Computed values

With DFT-PBEsol, we obtain for the band of the rock of NH2 bonded to Si (mixed with the motion of the slab's own bonds; Si-N stretch of NH2 bonded to Si; 4 modes per cell) at the reacting site after the step N-H* + HfCl4 → N-HfCl3* + HCl on α-cristobalite SiO₂(101) with a surface NH₂ density of 4.9 nm⁻² (1.6 nm² cell) (remark: not checked against measurements; one of several forms of this termination; the product may have lower forms; rough, from few k-points) a total in-plane IR intensity per cell (both components added) of 230 km/mol.